Computed values

formula  symmetry  case  functional  remark  surface energy [J/m²]
ZrMoN2(100) surface  No. 123  -  DFT-r2SCAN  perhaps lowered by a distortion  1.96
Sr2ZnTeO6(31-1) surface  No. 12  -  DFT-r2SCAN  -  1.15
AgFe2GaTe4  I-42m  (101) surface  r2SCAN+rVV10  -  0.53
Sr2MgTeO6  C2/m  (110) surface  DFT-r2SCAN  -  1.36
TiPtSi  Pnma  (210) surface  DFT-r2SCAN  -  1.89
In8As7P(110) surface  No. 216  -  DFT-r2SCAN  -  0.59
Nb5Ge3(001) surface  No. 140  -  DFT-r2SCAN  -  1.96
LiAu7Al2  I4/mmm  (316) surface  DFT-r2SCAN  -  0.97
ZrMo3B2C2  Amm2  (001) surface  DFT-r2SCAN  -  2.16
CeHf7O16  P1  (001) surface  DFT-r2SCAN  -  1.51
Mn3AuN(111) surface  No. 221  -  DFT-r2SCAN  -  1.86
In3CrF6(210) surface  No. 58  -  r2SCAN+U  -  0.20
Tl2HgSnS4(110) surface  No. 121  -  DFT-r2SCAN  may be polar  0.56
Y3ScO6(111) surface  No. 206  -  DFT-r2SCAN  -  1.05
ScSeS  Pnma  (001) surface  r2SCAN+rVV10  -  0.55
BaCd2O3  Pmmn  (100) surface  r2SCAN+rVV10  -  0.89
hexagonal perovskite Ba5Ta4O15(0001) surface  -  -  DFT-r2SCAN  -  0.69
akimotoite (MgSiO3)  R-3  (11-26) surface  DFT-r2SCAN  -  1.34
Fe3NiP2(011) surface  No. 26  -  DFT-r2SCAN  -  1.59
GeI3(101) surface  No. 62  -  r2SCAN+rVV10  -  0.11
WSi(110) surface  No. 198  -  DFT-r2SCAN  -  2.34
β-silver gallium oxide(210) surface  -  -  DFT-r2SCAN  may be polar  1.03
KZrS2F  P21/m  (10-4) surface  r2SCAN+rVV10  perhaps lowered by a distortion  0.40
yttrium(III) selenide(102) surface  No. 70  -  DFT-r2SCAN  -  0.60
Pd4InSi(114) surface  No. 62  -  DFT-r2SCAN  -  1.31
Y3CdN(112) surface  No. 74  -  DFT-r2SCAN  -  1.44
Zr3TaSi2(001) surface  No. 42  -  DFT-r2SCAN  -  2.47
NbMo5  Cmmm  (041) surface  DFT-r2SCAN  -  3.26
CaAl2Si2-type BaMg2As2(10-12) surface  No. 164  -  DFT-r2SCAN  -  0.68
IrAg8(301) surface  No. 139  -  DFT-r2SCAN  -  1.03
LiAg3O2(121) surface  No. 72  -  DFT-r2SCAN  may be polar  0.89
Cs2NaTlF6(111) surface  No. 225  -  DFT-r2SCAN  -  0.41